First-principles data

| crystal | space group | functional | result |
|---|---|---|---|
| monoclinic In2CuGa3O6 | C2/m, #12 | DFT-PBEsol | lowest optical phonon at the zone centre (negative if imaginary) 29.05 cm⁻¹ |
| Y3Au2Ge | P4/mmm | hybrid DFT (HSE06) | density of states within about 0.2 eV of the Fermi level 0.469 states/eV per atom |